DFT results

Q: What does DFT-r2SCAN give for sigma-5 (310)[001] symmetric tilt grain boundary in fcc Rh with P impurity (substituting on the most compressed Rh site, one solute atom per 0.91 nm²) (remark: this method missed its lab check)?
A: The segregation energy from a substitutional site in bulk Rh (negative if bound) is -0.20 eV.